DFT results

Crystal  Case  Theory  Remark  Reaction energy E_rxn, non-interacting separate adsorbates [eV]
elementary step *Ti(NH)Br3 → *Ti(HBr)NBr2 on the N/Ti-terminated (100) surface of TiN  -  rev-vdW-DF2  this method puts whole depositions too far uphill; a bond is so stretched that an adsorbate may be little more than its pieces  2.29
the reaction Ni(iPr-dad)* → Ni* + iPr-dad* on Ni(111)  iPr-dad: 1,4-diisopropyl-1,4-diazabutadiene  optB88-vdW//rev-vdW-DF2  this method puts whole depositions too far uphill  0.46